DFT (r2SCAN) run on Nb4CoSi [P4/mcc], (221) surface plane, spin-restricted finished: specific surface energy = 2.7 J/m^2
r2SCAN+U run on FePtSbO6 [P-31c] finished: K0 = 192 GPa